Calculated properties

With r²SCAN+rVV10, we obtain for the reaction AlMe2* → AlMe* + Me* (further dissociation; following AlMe3 → AlMe2* + Me*; the grafted Al is bonded to two Ge of the surface) on unpassivated Ge(100) p(2×2) surface with buckled dimers (A = 1.28 nm² per surface cell) a transition-state interatomic distance of the C–Ge bond made in the reaction of 2.44 angstrom, a R(Al-C) in the transition-state geometry, bond broken of 2.30 angstrom and a minimum possible magnitude of the imaginary frequency at the saddle point of 369 cm^-1.